DFT results

## orthorhombic mercury zinc selenide (HgZnSe$_{2}$) [Pna2$_{1}$, no. 33]
r2SCAN+D4 results
m$_{e}$*: 0.05 m0

## BeAg2Cl4 [I-42m]
PBEsol results
m$_{e}$*: 0.38 m0

## monoclinic lithium calcium iodide (Li$_{2}$CaI$_{4}$) [C2/m, no. 12]
PBEsol results
m$_{e}$*: 0.73 m0

## monoclinic hafnium tin sulfide (Hf$_{3}$SnS$_{8}$) [P2/m, no. 10]
HISS results
m$_{e}$*: 0.43 m0

## monoclinic hafnium zirconium molybdenum oxide (HfZrMo$_{4}$O$_{16}$) [C2, no. 5]
r²SCAN results
m$_{e}$*: 1.63 m0

## monoclinic Cd$_{4}$MgSe$_{2}$Te$_{3}$ [Cm, no. 8]
r²SCAN results
m$_{e}$*: 0.12 m0

## monoclinic potassium lithium hafnium selenide (K$_{2}$Li$_{2}$HfSe$_{4}$) [C2/m, no. 12]
PBEsol results
remark: doubtful
m$_{e}$*: 0.40 m0

## orthorhombic Sr$_{2}$Ba$_{2}$PBr$_{5}$ [Immm, no. 71]
PBEsol results
m$_{e}$*: 0.48 m0

## rhombohedral tantalum tungsten molybdenum oxide (Ta$_{2}$WMoO$_{11}$) [R3m, no. 160]
optB88-vdW results
m$_{e}$*: 0.70 m0

## orthorhombic barium strontium lead fluoride (BaSrPbF$_{6}$) [Imm2, no. 44]
PBEsol results
m$_{e}$*: 0.90 m0

## hexagonal Ta$_{3}$TeI$_{7}$ [P6$_{3}$mc, no. 186]
MGGAC results
m$_{e}$*: 1.05 m0

## InGaS2 [C2/c]
LDA results
m$_{e}$*: 0.31 m0

## orthorhombic CaBa$_{3}$Te$_{3}$Se [Amm2, no. 38]
HLE17 results
remark: doubtful
m$_{e}$*: 0.49 m0

## orthorhombic In$_{2}$Cd$_{4}$CuNaS$_{8}$ [Amm2, no. 38]
LDA results
m$_{e}$*: 0.10 m0

## triclinic InSb$_{2}$Se [P$\bar{1}$, no. 2]
r²SCAN results
m$_{e}$*: 0.47 m0

## cubic magnesium cadmium selenide (MgCd$_{3}$Se$_{4}$) [P$\bar{4}$3m, no. 215]
PBEsol results
m$_{e}$*: 0.09 m0

## BaSrIn2Al2Te8 [P422]
r²SCAN results
m$_{e}$*: 0.25 m0

## monoclinic Bi$_{3}$SbSe$_{4}$Cl$_{4}$ [Cm, no. 8]
HSE06+D3(BJ) results
m$_{e}$*: 0.32 m0

## Mg4Zn4TeSSe6 [Cm]
r²SCAN results
m$_{e}$*: 0.18 m0

## MgZnSe2 [Pmn21]
LDA results
m$_{e}$*: 0.13 m0

## K2SBrCl5 [I4mm]
TPSS results
m$_{e}$*: 0.56 m0

## monoclinic magnesium lead bromide (MgPbBr$_{4}$) [P2/m, no. 10], free-standing 2D crystal, 2 layers
LDA results
m$_{e}$*: 0.36 m0

## tetragonal SnBe$_{2}$GeP$_{4}$ [I$\bar{4}$, no. 82]
vdW-DF2 results
m$_{e}$*: 0.37 m0

## HfSiO4 [I41md]
PBEsol results
remark: doubtful: two programs disagree under PBEsol
m$_{e}$*: 1.30 m0

## monoclinic barium platinum sulfide (Ba$_{6}$PtS$_{5}$) [C2/m, no. 12]
PBEsol results
m$_{e}$*: 1.34 m0

## monoclinic gallium scandium nitride (Ga$_{5}$ScN$_{6}$) [C2/m, no. 12]
BEEF-vdW results
m$_{e}$*: 0.38 m0

## monoclinic beryllium copper tin sulfide (BeCu$_{2}$SnS$_{4}$) [C2, no. 5]
MS2 results
m$_{e}$*: 0.19 m0

## monoclinic GaLaTeS [Pm, no. 6]
EV93 results
remark: doubtful
m$_{e}$*: 3.41 m0

## rhombohedral MgI$_{2}$ (magnesium iodide) [R$\bar{3}$m, no. 166], free-standing 2D crystal, 2 layers
r2SCAN+D3(BJ) results
m$_{e}$*: 0.40 m0

## orthorhombic bismuth indium sulfide (BiInS$_{3}$) [Pnma, no. 62]
r²SCAN results
m$_{e}$*: 0.41 m0

## rhombohedral Sc$_{2}$Te$_{3}$ (scandium(III) telluride) [R$\bar{3}$c, no. 167]
r²SCAN results
remark: doubtful
m$_{e}$*: 0.75 m0

## monoclinic SnCu$_{4}$Be$_{2}$GeS$_{8}$ [C2, no. 5]
MS2 results
m$_{e}$*: 0.23 m0